First-principles data

| formula | case | functional | remark | result |
|---|---|---|---|---|
| the reaction Ir(MeCp)(chd)* → Ir(cyclo[C(CH2)CHCHCHCH])(chd)* + H* on Ir(211) precovered with 5.5 H per nm² | 1.82 nm² cell, chd: 1,3-cyclohexadiene | r²SCAN+rVV10//rev-vdW-DF2 | the same calculation in rev-vdW-DF2 missed its lab check on clean surfaces' barriers; an adsorbate's ring lies on the surface, and has nearly left its metal | activation barrier from the adsorbed reactant 0.47 eV |
| reaction Ru(CH2CHCHCH2)(PhEt)* → Ru(CH2CHCHCH)(PhEt)* + H* on Ru(0001) precovered with 7.5 CO per nm² | 1.59 nm² cell, PhEt: ethylbenzene | r²SCAN+rVV10//rev-vdW-DF2 | the same calculation in rev-vdW-DF2 missed its lab check on clean surfaces' barriers; an adsorbate's ring lies on the surface, and has nearly left its metal; an adsorbed state may be short-lived | activation barrier from the adsorbed reactant 0.54 eV |
| the reaction CHC(O)CHCO* → CC(O)CHCO* + H* on Rh(100) | - | r²SCAN+rVV10//rev-vdW-DF2 | the same calculation in rev-vdW-DF2 missed its lab check | activation barrier from the adsorbed reactant 0.72 eV |
| reaction MoH2Cp2* → MoH2(cyclo[CCHCHCHCH])(Cp)* + H* on Mo(321) precovered with 1.8 (Cp) per nm² | slab cell with a surface area of 1.67 nm² | rev-vdW-DF2 | this method missed its lab check on clean surfaces' barriers; an adsorbate's ring lies on the surface, and has nearly left its metal; an adsorbed state may be short-lived; it may split as it lands | activation barrier from the adsorbed reactant 0.56 eV |
| reaction Cu(Me-amd)* → Cu* + Me-amd* on Al-terminated θ-CuAl2(001) precovered with 21.9 Cu per nm² | 1.46 nm² cell, Me-amd: N,N'-dimethylacetamidinate | RPBE//rev-vdW-DF2 | the surface itself rearranges; the layer rearranges into a lower form than its reference; an adsorbed state may be short-lived; the layer has a lower arrangement that the search missed; the barrier may be too high, as the path starts above the reactants' lowest state; counts from the reactant's rearranged layer; the top may be too high, as its layer is in a higher form than the reactant's; the layer is metastable | activation barrier from the adsorbed reactant 1.00 eV |
| dissociation of adsorbed CHOH into HCO* and H* on Al-terminated Ni2Al3(10-11) | - | rev-vdW-DF2 | this method missed its lab check | activation barrier from the adsorbed reactant 0.65 eV |
| SiCl2* dissociation to SiCl* + Cl* on the CoSi2(110) surface exposing both Co and Si | - | RPBE//rev-vdW-DF2 | - | activation barrier from the adsorbed reactant 0.35 eV; energy of the transition state relative to the gas-phase reactant -1.17 eV |
| CH3CH* → CH2CH* + H*, Al/Cu-terminated η2-CuAl(001), axes b < c < a | - | RPBE//rev-vdW-DF2 | - | activation barrier from the adsorbed reactant 1.25 eV |